compound  space group  system  method  result
In5N4P  I-4m2  -  r2SCAN meta-GGA  density of states within about 0.2 eV of the Fermi level 0.091 states/eV per atom
Pt5La2Si2  P4/mmm  -  PBEsol+SOC  density of states within about 0.2 eV of the Fermi level 0.483 states/eV per atom
A15 Ta3Au  Pm-3n  -3% biaxial strain in the (111) plane  DFT (PBEsol)  density of states within about 0.2 eV of the Fermi level 1.269 states/eV per atom; energy relative to the unstrained cell 21.17 meV/atom; mean in-plane stress, positive in tension -7.364 GPa
α-bismuth  -  +1% biaxial strain in the (10-10) plane  r2SCAN+D3(BJ)  density of states within about 0.2 eV of the Fermi level 0.076 states/eV per atom
Co3RbO6  C2/m  -1% biaxial strain in the (010) plane  DFT (PBEsol)  density of states within about 0.2 eV of the Fermi level 0.674 states/eV per atom; spin polarisation near the Fermi level -89.78 %; largest spin moment on one atom 0.541 μB; energy relative to the unstrained cell 1.575 meV/atom; mean in-plane stress, positive in tension -1.586 GPa
CaZn2Bi2  P-3m1  -  HSE06 hybrid DFT  density of states within about 0.2 eV of the Fermi level 0.028 states/eV per atom
Mn2CoPb  F-43m  on the lattice of Mn2CoGe  rSCAN  density of states within about 0.2 eV of the Fermi level 0.894 states/eV per atom; mean Fermi velocity 2.782 10⁵ m/s; spin polarisation near the Fermi level -58.45 %; largest spin moment on one atom 3.438 μB
ZrSeTe  P3m1  -2.4% biaxial strain in the (0001) plane  MGGAC  density of states within about 0.2 eV of the Fermi level 0.192 states/eV per atom